First-principles data

fluorinated α-Al2O3(0001) (5.1 nm⁻² terminal F, 5.1 nm⁻² bridging F) with adsorbed HfCl4, coverage 0.73 per nm², intact / r2SCAN+rVV10 / shortest adsorbate–surface Cl–Al distance: 2.23 angstrom / shortest adsorbate–surface Hf–F distance: 2.12 angstrom / largest change in Hf-Cl bond length on adsorption: 0.337 angstrom
CH3Cl(ads) on Al3Ta(110) with Al termination / rev-vdW-DF2 / shortest Cl-Al distance (adsorbate Cl, surface Al): 2.76 angstrom / maximum C-H bond length within the adsorbate: 1.10 angstrom / r(C–Cl) within the adsorbate: 1.81 angstrom